{"formula": "amorphous Ga-Zn-O with Ga:Zn = 1:1", "case": "O atom (neighbours Ga at 1.81 Å (which has 4 O), Zn at 1.91 Å (4 O), Zn at 1.96 Å (4 O); 2.28 Å from the defect) at an O vacancy (charge +2; the missing O was bonded to 2 Ga and 1 Zn; nearest metals Ga at 2.0 Å, Ga at 2.1 Å, Zn at 2.1 Å, Ga at 2.2 Å and Ga at 3.2 Å)", "xc": "r2SCAN with a full core hole", "remark": "such values missed their lab check; a learned potential made the glass; includes a lasting rearrangement of the glass", "O K-edge NEXAFS onset shift referenced to the same atom without the defect [eV]": -0.98, "shift in the center of gravity of the O K-edge absorption relative to the same atom without the defect [eV]": 0.12}
{"formula": "HfO2(-111) (monoclinic, chlorinated surface, 9.2 Cl/nm²)", "case": "top Hf atom (originally bonded to 4 O and 3 Cl) carrying 3 CF3COO (the surface has 3 Cl fewer), A = 1.31 nm² per surface cell", "xc": "r2SCAN+rVV10", "remark": "includes the strain of a crowded layer", "Bader charge of the Hf atom [e]": 2.69, "Q_Bader(ligands, total) [e]": -2.27, "outward displacement Δz of the hafnium atom [Å]": 2.53, "minimum Hf-surface bond length [Å]": 2.10, "CN of Hf to the surface (remaining bonds, excluding ligands)": 3}
{"formula": "glassy LaAlO3", "case": "reaction Al-O + NH3 → Al-NH2 + H-O of one molecule with one Al-O bond, for cleavage of one typical Al–O bond of length 1.76 Å, Al center bound to 4 O, departing O bound to 2 Al and 1 La, angles at O of 120° and 134° to the bond", "xc": "transition-state theory on r2SCAN+rVV10", "remark": "not checked against measurements; a learned potential made the glass; other bonds change too; the attacked bond doesn't fully break; no tunnelling or back reaction", "log10 of the pre-exponential factor in s⁻¹ at 25 °C, including the zero-point contribution": 15.3, "log10 of the pre-exponential factor in s⁻¹ at 400 °C, including the zero-point contribution": 14.1, "log10 of the pre-exponential factor in s⁻¹ at 900 °C, including the zero-point contribution": 13.8}
{"formula": "solid Cr(C15H39N4Si3) (C15H39N4Si3 has SMILES C[Si](C)(C)[N-]CCN(CC[N-][Si](C)(C)C)CC[N-][Si](C)(C)C)", "case": "molecular crystal, space group P21/c, 4 formula units per primitive cell", "xc": "rev-vdW-DF2", "Cr-N bond length (avg.) [Å]": 1.971, "shortest intermolecular H···H distance [Å]": 2.20, "nearest C–H distance between neighboring molecules [Å]": 2.89, "nearest Si–H distance between neighboring molecules [Å]": 3.33}
{"formula": "4H-SiC", "sg": "P6_3mc, #186", "case": "complex formed by Be replacing Si and P replacing C, 4H polytype, charge 0, spin 1/2, on the hexagonal site of Si and the quasi-cubic site of C, about C1 symmetry, nucleus: P with 1 Be at 2.12 Å and 3 Si at 2.16 to 2.17 Å, part of the defect and with the most spin", "xc": "PBEsol on HSE06 geometries", "Voronoi spin population of the atom [electrons]": 0.182}
{"formula": "free-standing (100) slab of tetragonal (P42/nmc) Hf0.5Zr0.5O2 with 8 cation layers", "case": "indices defined for lattice constants 3.6, 3.6, 5.2 Å, hafnium and zirconium occupying alternate planes, double-sided adsorption with 1 HF per side in a 37 Å² cell", "xc": "r2SCAN+rVV10", "remark": "not checked against measurements; the bare film is only metastable; it may have no barrier to the lower form; sensitive to the arrangement of H; only metastable", "change in ionization potential relative to the bare film (from the bulk VBM, averaged over both surfaces) [eV]": 0.41}
{"formula": "gaseous SnMe3(SiH3)", "case": "name: trimethyl(silyl)tin", "xc": "binary-encounter-Bethe (BEB) theory on G0W0 levels//ωB97X-D3(BJ)", "remark": "not checked against measurements", "total electron impact ionisation cross-section at 70 eV [Å²]": 19.0, "total electron impact ionisation cross-section at 100 eV [Å²]": 17.8, "total electron impact ionisation cross-section at 200 eV [Å²]": 13.4, "total electron impact ionisation cross-section at 500 eV [Å²]": 7.51, "total electron impact ionisation cross-section at 1000 eV [Å²]": 4.47}
{"formula": "loss of one Br atom from adsorbed MoO2Br2 to the Mo(321) surface, leaving MoO2Br* and Br*, at a NH precoverage of 12.6 per nm²", "case": "lateral cell area: 1.11 nm²", "xc": "harmonic transition-state theory on RPBE//rev-vdW-DF2", "remark": "it may split as it lands; a ligand has nearly left the adsorbed molecule; may be too fast, as any rise to the separated fragments isn't counted", "log₁₀ of the forward rate constant k_f (s⁻¹) at 200 °C": 12.4, "log₁₀ of the forward rate constant k_f (s⁻¹) at 300 °C": 12.4, "log₁₀ of the forward rate constant k_f (s⁻¹) at 400 °C": 12.4}
{"formula": "short-circuited Pt(111)/wurtzite AlN(0001)/Pt(111) capacitor", "case": "8 cation planes thick, fcc Pt strained to fit the film, abrupt single-domain model, with 1/3 N removed for each outermost cation at its top interface, polarized away from the top interface", "xc": "TASK on r2SCAN+rVV10 geometries", "remark": "not checked against measurements; an electrode reconstructed; an electrode reconstructed in the reference capacitor", "top-interface CBO shift from the stoichiometric-interface value [eV]": -0.68}
{"formula": "gaseous Te(SiMe3)F", "case": "name: fluoro(trimethylsilyl)tellurium", "xc": "binary-encounter-Bethe (BEB) theory on G0W0 levels//ωB97X-D3(BJ)", "remark": "not checked against measurements", "electron-impact ionisation rate coefficient for Maxwellian electrons at kT = 2 eV [m³/s]": 8.2e-16, "electron-impact ionisation rate coefficient for Maxwellian electrons at kT = 3 eV [m³/s]": 5.4e-15, "electron-impact ionisation rate coefficient for Maxwellian electrons at kT = 5 eV [m³/s]": 3e-14, "electron-impact ionisation rate coefficient for Maxwellian electrons at kT = 10 eV [m³/s]": 1.4e-13}
{"formula": "gaseous SnMeBr3", "case": "name: tribromo(methyl)tin", "xc": "binary-encounter-Bethe (BEB) theory on Hartree-Fock orbitals with an ωB97M-V threshold", "remark": "this method missed its lab check", "total electron ionization (EI) cross-section maximum [Å²]": 17.7}
{"formula": "trigonal Al3Ni2", "sg": "P-3m1, #164", "case": "vacancy-mediated migration of Y, on the Al sublattice, in a pair with one Al vacancy", "xc": "RPBE on r2SCAN geometries", "remark": "the same calculation in r2SCAN missed its lab check", "E_a for diffusion at constant c_v [eV]": 0.44}